Within transition-state theory on HSE06-D3(BJ)//r²SCAN+rVV10, the reaction O-Zr(NEtMe)3* + H2S → O-Zr(NEtMe)2(SH)* + HNEtMe (co-reactant's ligand exchange; following O-H* + Zr(NEtMe)4 → O-Zr(NEtMe)3* + HNEtMe; the grafted Zr is bonded to one O and one OH of the surface) on α-cristobalite SiO2(101) with 4.9 single silanols per nm² (1.63 nm² cell) (remark: r2SCAN+rVV10 missed its lab check on barriers) is found to have a log10 k (s⁻¹) from an intermediate, T = 100 °C of 3.1, a log10 k (s⁻¹) from an intermediate, T = 200 °C of 4.7, a log10 k (s⁻¹) from an intermediate, T = 300 °C of 5.6 and a log10 k (s⁻¹) from an intermediate, T = 400 °C of 6.3.